Calculated properties

HSE06+rVV10 on r²SCAN+rVV10 geometries run on one Cu atom on suspended single-layer 1H-MoSe2 with two vertically aligned Se vacancies, one per face (remark: not checked against measurements) finished: ΔE‡ for passage through the sheet, relative to the landing site = 2.32 eV
rev-vdW-DF2//r²SCAN+rVV10 run on clean W(110) surface, reaction Mo(CO)6 → Mo(CO)6* (between the inhibitors) at a full inhibitor layer of isopropanol (bound by iPrOH → C3H7O* + ½ H2; 4.0 per nm²), simulation cell cross-section 1.48 nm² (remark: not checked against measurements; the inhibitors move aside, over an unknown barrier) finished: energy of the adsorbed products relative to the separated reactants = -2.32 eV
r²SCAN run on α-quartz O2Si (space group P3221), pair made of a vacancy on the oxygen sublattice and a hafnium dopant on a silicon site, charge state 0 (remark: the vacancy's electrons may be shared out unevenly) finished: net Bader charge of one silicon atom located 3.4 Å from the centre of the defect = 3.22 e, net Bader charge of one oxygen atom located 3.4 Å from the centre of the defect = -1.62 e, net Bader charge of one oxygen atom located 3.5 Å from the centre of the defect = -1.62 e, net Bader charge of one oxygen atom located 3.6 Å from the centre of the defect = -1.62 e, net Bader charge of one silicon atom located 3.7 Å from the centre of the defect = 3.23 e, net Bader charge of one silicon atom located 3.8 Å from the centre of the defect = 3.22 e
DD-PBE0 on HSE06 geometries run on Si, interstitial arsenic atom, charge 0, spin 1/2, about Cs symmetry, nucleus: As with 3 Si at 2.27 to 2.71 Å, part of the defect and with the most spin (remark: the isotropic part lacks core polarization) finished: isotropic hyperfine coupling to arsenic-75 = -8.59 MHz, ⁷⁵As anisotropic HFCC (A∥ − A_iso)/2 = 133 MHz
HSE run on beta-N4Si3, pair made of a phosphorus dopant on a silicon site and a carbon dopant on a silicon site, energetically preferred configuration in each charge state (remark: its two charges lie on unlike sites or axes; not checked against measurements) finished: (0/+) donor level above the valence band = 3.07 eV, pressure derivative of the (+1/0) level position above the valence-band maximum = 3 meV/GPa, pressure coefficient of the depth of the (+1/0) charge transition level below the conduction band edge = 11 meV/GPa
r²SCAN + T-matrix and Boltzmann transport run on alpha-Al2O3, iron dopant on an aluminum site, 300 K, defect conc. 1E20/cm3, q = +2, 3 unpaired e⁻, relaxation-time approx., excl. free-carrier scattering (remark: this method missed its lab check on dopants that give free carriers; the defect's scattering is probably a little low; leaves out scattering by the defect's spin or reorientation) finished: vibrational frequency below which modes carry 50% of the phonon heat flux = 4.4 THz, phonon mean free path (MFP) at which cumulative κ reaches 50% of the total = 64 nm
r²SCAN run on Ta (space group Im-3m), suspended (110)-oriented film, 0.7 nm in thickness,, thickness: 3 atomic layers, top-side adsorbate: ordered Cl at 6.5 atoms/nm², temperature: 300 K, transport direction: [001] (remark: not checked against measurements) finished: ballistic electrical conductance per unit width with a rigid -0.2 eV shift of the Fermi level = 11.4 G₀/nm, ballistic electrical conductance per unit width with a rigid -0.1 eV shift of the Fermi level = 12.1 G₀/nm, ballistic electrical conductance per unit width with a rigid +0.1 eV shift of the Fermi level = 11.5 G₀/nm, ballistic electrical conductance per unit width with a rigid +0.2 eV shift of the Fermi level = 10.8 G₀/nm
transition-state theory on r²SCAN-D4//ωB97M-V run on gas-phase reaction Sn(iPr-amd)2 + H2O → Sn(OH)(iPr-amd) + HiPr-amd, iPr-amd: N,N'-diisopropylacetamidinato (remark: not checked against measurements; the saddle lies below the separated products; the reactants first form a complex; the barrier from the reactants' complex may be much higher) finished: base-10 logarithm of the per-molecule reaction rate in s⁻¹ at 200 °C and p(co-reactant) = 100 Pa = 3.3, base-10 logarithm of the per-molecule reaction rate in s⁻¹ at 300 °C and p(co-reactant) = 100 Pa = 3.0, base-10 logarithm of the per-molecule reaction rate in s⁻¹ at 400 °C and p(co-reactant) = 100 Pa = 2.9
scalar-relativistic r²SCAN run on pair of neutral Mn and Pd atoms in vacuum, sign convention: + for a positive Pd end, state: lowest found finished: dipole moment at R = 0.6 Å = -1.79 D, dipole moment at R = 0.7 Å = -1.38 D, dipole moment at R = 0.8 Å = -1.41 D, dipole moment at R = 0.9 Å = -1.44 D, dipole moment at R = 1 Å = -1.44 D, dipole moment at R = 1.1 Å = 0.18 D
r²SCAN run on tetragonal polymorph of ZrO2 (P42/nmc) with 6.25% of its cation sites taken by La and 6.25% by Ta, -2% biaxial strain relative to the polar phase's (001) plane, lowest-energy orientation for this phase, one Zr28La2Ta2O64 SQS cell (remark: not checked against measurements) finished: mean optical dielectric constant = 5.06
LAK on r²SCAN geometries run on heavily doped Ge (Fd-3m) with Tl substituting for 0.781% of the host atoms (3.4×10²⁰ cm⁻³), periodic dopants in charge state q = 0, undoped lattice parameters from r2SCAN, w/o SOC, CB edge taken as Ec(L) (remark: not checked against measurements) finished: shift of the valence band maximum on doping, referenced to the host atomic cores = 0.120 eV, valence-band-edge spectral weight after doping = 87 %, Tl-projected weight of the valence-band edge = 4.0 %, shift of the conduction band minimum on doping, referenced to the host atomic cores = 0.023 eV, unfolded weight at the conduction band edge Ec = 98 %, percentage contribution of thallium to the conduction band minimum (CBM) = 0.2 %
RPBE//r²SCAN+rVV10 run on SnF4(001), reaction SnCl3* + F* + HCl(g) → SnCl4* + HF(g) at a top Sn atom (originally bonded to 6 F), 1.65 nm² cell (remark: not checked against measurements; a state may be metastable) finished: ligand uptake energy (negative = exothermic) = 0.12 eV
RPBE//rev-vdW-DF2 run on SiF2CH3* dissociation to SiFCH3* + F* over the hexagonal MoSi2(10-11) surface with Si termination (remark: no saddle was found on the path) finished: top of the proposed energy profile, referenced to the adsorbed reactant = 0.20 eV
r²SCAN on HSE06 geometries run on AlN, vacancy on the aluminum sublattice, charge -2, spin 1/2, about Cs symmetry, nucleus: N with 4 Al at 1.89 to 1.90 Å, 2.89 Å from the atom with the most spin, mean of 2 alike (remark: in a test radical the isotropic part was over 25% off the all-electron value) finished: isotropic part of the nitrogen-14 hyperfine tensor = 4.39 MHz, axial part b of the ¹⁴N hyperfine interaction (A∥ = a_iso + 2b) = 2.19 MHz
LAK on r²SCAN geometries run on amorphous InZnO_x (In/Zn = 5/1), In atom (bonded to 5 O; to 6 O without the defect; 2.32 Å from the defect) at an O vacancy (charge +2; the missing O was bonded to 4 In; nearest metals In at 2.1 Å, In at 2.2 Å, In at 2.3 Å, In at 2.3 Å and In at 3.4 Å) (remark: such values missed their lab check, which had only other elements; a learned potential made the glass; includes a lasting rearrangement of the glass) finished: ¹¹⁵In nuclear quadrupole coupling constant (C_Q) = -220 MHz
r²SCAN run on amorphous InGaZnO_x (In/Ga/Zn molar ratio 1/1/2), In atom (neighbours O at 2.03, 2.14, 2.18, 2.23, 2.26 and 2.55 Å; nearest metal Ga at 2.86 Å; 4.3 Å from the defect) at an O vacancy (charge +1; the missing O was bonded to 2 Ga and 1 Zn; nearest metals Ga at 1.5 Å, Ga at 1.8 Å, Zn at 2.0 Å, In at 3.2 Å and Zn at 3.2 Å) (remark: not checked against measurements; a learned potential made the glass; the structure isn't a minimum in HSE06; this method's Ga and In couplings were 30 to 70% too small in two measured radicals; the isotropic part lacks core polarization; this form is never the stable one in HSE06) finished: isotropic ¹¹⁵In HFCC = 53.6 MHz, ¹¹⁵In hyperfine coupling tensor principal component (smallest in magnitude) = 52.5 MHz, ¹¹⁵In hyperfine coupling tensor principal component (intermediate in magnitude) = 52.9 MHz, principal hyperfine parameter Aii of ¹¹⁵In (largest in magnitude) = 55.6 MHz
ωB97M-V//ωB97X-D3(BJ) run on gaseous Ru(C4H6)(CO)2, name: (butadiene)dicarbonylruthenium finished: C 2p component of the MO hosting the attached electron after geometry relaxation of the anion = 40 %, Ru 4d component of the MO hosting the attached electron after geometry relaxation of the anion = 34 %, Ru 5s component of the MO hosting the attached electron after geometry relaxation of the anion = 9 %, O 2p component of the MO hosting the attached electron after geometry relaxation of the anion = 7 %, weight of the relaxed anion's excess-electron orbital outside the span of the occupied free-atom shells = 6 %, root-mean-square radius of the excess electron's orbital at the optimized anion geometry = 2.0 Å
scalar-relativistic LDA run on pair of neutral Be and Rh atoms in vacuum, lowest-energy state found, with respect to the isolated atoms (remark: not checked against measurements) finished: interaction energy at a separation of 0.9 Å = 43.20 eV, interaction energy at a separation of 1 Å = 24.44 eV, interaction energy at a separation of 1.1 Å = 13.37 eV, interaction energy at a separation of 1.2 Å = 6.821 eV, interaction energy at a separation of 1.3 Å = 2.809 eV, interaction energy at a separation of 1.4 Å = -0.072 eV
ωB97M-V//ωB97X-D3(BJ) run on gaseous ReI2, name: rhenium diiodide finished: Re 5d component of the MO hosting the attached electron after geometry relaxation of the anion = 53 %, Re 6s component of the MO hosting the attached electron after geometry relaxation of the anion = 45 %, root-mean-square radius of the excess electron's orbital at the optimized anion geometry = 1.7 Å
PBE0-D3(BJ) run on gas-phase reaction WCl2(OiPr)4 → WCl(OiPr)4 + Cl finished: reaction enthalpy for bond cleavage at 298 K = 328.6 kJ mol⁻¹, reaction entropy at a temperature of 298 K and a pressure of 1 bar = 142 J/(mol K)
r²SCAN + a Boltzmann size-effect model run on Al3Ni (space group Pnma), (101) top surface, current along [010], single crystal with fully diffuse surfaces (remark: not checked against measurements; its bulk resistivity comes from a calculation that missed its lab check) finished: line resistivity at 295 K (5 nm CD, aspect ratio 1) = 34.9 μΩ·cm, line resistivity at 295 K (10 nm CD, aspect ratio 1) = 23.4 μΩ·cm, line resistivity at 295 K (20 nm CD, aspect ratio 1) = 17.6 μΩ·cm
ωB97M-V//ωB97X-D3(BJ) run on gas-phase dissociation LaCl3(OMe2)⁺ → LaCl3 + Me2O⁺ (remark: not checked against measurements) finished: dissociation energy (T = 0 K) = 1.36 eV
a collision-limit estimate on ωB97M(2)//PBE0-D3(BJ) run on gas-phase reaction AlCl2(NH2) → AlCl2 + NH2 (remark: not checked against measurements) finished: log₁₀ of the upper-bound high-pressure-limit rate coefficient in s⁻¹ at 200 °C = -31.3, log₁₀ of the upper-bound high-pressure-limit rate coefficient in s⁻¹ at 300 °C = -22.7, log₁₀ of the upper-bound high-pressure-limit rate coefficient in s⁻¹ at 400 °C = -16.7
r²SCAN run on 4H-CSi (space group P63mc), pair made of a fluorine dopant on a carbon site and carbon on the silicon site, 4H polytype, charge 0, Cs symmetry, atom: the defect's F, with 1 Si as neighbours finished: largest eigenvalue of the on-site force-constant matrix (all other atoms held fixed) = 29.1 eV/Å², on-site force constant along the intermediate principal axis (all other atoms fixed) = 5.63 eV/Å², on-site force constant along the softest direction (all other atoms fixed) = 3.31 eV/Å²
HSE06 on r²SCAN geometries run on amorphous In-Ga-Zn oxide (In:Ga:Zn = 5:1:3), O atom (neighbours Zn at 2.05 Å (which has 5 O), Zn at 2.21 Å (4 O), In at 2.23 Å (6 O), In at 2.37 Å (6 O); 2.5 Å from the defect) at interstitial H (charge 0; as H on metal; nearest metals Zn at 1.7 Å, In at 2.2 Å, Zn at 2.6 Å, Ga at 3.0 Å and Ga at 3.2 Å) (remark: a learned potential made the glass; the structure isn't a minimum in HSE06; this form is never the stable one in HSE06) finished: ¹⁷O a_iso = -33.2 MHz, smallest-magnitude ¹⁷O A-tensor principal component = -7.7 MHz, ¹⁷O HFC tensor principal value of intermediate magnitude = -8.2 MHz, largest-magnitude ¹⁷O A-tensor principal component = -83.8 MHz
r²SCAN run on AlRh (space group Pm-3m), sheared along [-1-11] on (112), cell otherwise free to relax finished: shear-induced dilatation at 21% shear strain = 1.6 %, shear-induced dilatation at 24.5% shear strain = 2.0 %, shear-induced dilatation at 28% shear strain = 2.4 %, shear-induced dilatation at 31.5% shear strain = 2.8 %, shear-induced dilatation at 35% shear strain = 3.2 %, shear-induced dilatation at 38.5% shear strain = 3.6 %
PBE0-D3(BJ) run on gas-phase reaction SnBr4 + NH3 → SnBr3(NH2) + HBr finished: imaginary frequency of the transition state (absolute value) = 267 cm-1, d(N-H) of the breaking bond in the transition state = 1.357 Å, d(Sn-Br) of the breaking bond in the transition state = 3.940 Å, dTS(Br-H), forming bond = 1.628 Å, dTS(Sn-N), forming bond = 2.065 Å
ωB97X-D3(BJ) run on gaseous AsO2Br⁻, doublet, anion of: bromodioxoarsenic finished: zero point energy (ZPE) = 0.169 eV
ωB97M-V//ωB97X-D3(BJ) run on pre-reactive complex for the protonolysis reaction RhCl3 + HI → RhCl2I + HCl in the gas phase, calculated as a singlet (remark: not checked against measurements; a ground state's spin is unsure) finished: 298 K enthalpy referenced to the isolated reactants = -53.6 kJ mol⁻¹
r²SCAN run on HfO2, polar orthorhombic phase (Pca21), (011) film, biaxial strain ε = -1%, lowest-lying unconstrained +P to −P path found, 32 f.u. (remark: not checked against measurements) finished: switching barrier Eb = 36.5 meV per formula unit
binary-encounter-Bethe (BEB) theory on Hartree-Fock orbitals with an ωB97M-V threshold run on gaseous Ga(allyl)2, name: bis(allyl)gallium (remark: not checked against measurements) finished: peak electron-impact total ionization cross section (TICS) = 18.3 Å², energy of the electron-impact ionisation cross-section maximum = 71 eV
HSE06 on r²SCAN+rVV10 geometries run on Ge substituting for Al at the 180° domain wall on (21-30) in wurtzite AlN, IDB* structure, kink-kink separation 2.5 cells, kink-mediated wall motion using the existing kinks, defect charge state q = +1, areal density 1/(82 Å²) on the wall (remark: not checked against measurements; uncorrected for its images' field, which can attract the wall) finished: energy barrier for the DW to step through the point defect, easy direction of motion = 1.253 eV, domain-wall step barrier through the defect, harder direction = 1.255 eV, overall DW propagation barrier across the defect site (easier direction) = 1.331 eV, overall energy barrier for the domain wall to pass the defect, harder direction = 1.344 eV